Simulation summary

HSE06 run on MnAlTeO₆ [C2/c, #15] finished: sizes of the largest moments within atomic spheres (Mn) = 3.44 μB
HSE06 run on Rb3UI2Cl6 [C2/m] finished: sizes of the largest moments within atomic spheres (U) = 1.08 μB
HSE06 run on La2ZnMoO6 [P-1] finished: sizes of the largest moments within atomic spheres (Mo) = 1.04 μB
HSE06 run on Li5Fe3O2F10 [P1] finished: sizes of the largest moments within atomic spheres (Fe) = 4.06 μB, sizes of the largest moments within atomic spheres (F) = 0.12 μB
HSE06 run on C₃₀H₂₈CuN₈O₆S₂ [P1̄, #2] finished: sizes of the largest moments within atomic spheres (Cu) = 0.74 μB
HSE06 run on Na2MnGaF7 [P3121] finished: sizes of the largest moments within atomic spheres (Mn) = 4.24 μB
HSE06 run on TiV5(PO4)6 [P1] finished: sizes of the largest moments within atomic spheres (V) = 2.26 μB
HSE06 run on Tl₂PbNi₂O₆ [C2/m, #12] finished: sizes of the largest moments within atomic spheres (Ni) = 1.65 μB, sizes of the largest moments within atomic spheres (O) = 0.14 μB, sizes of the largest moments within atomic spheres (Tl) = 0.13 μB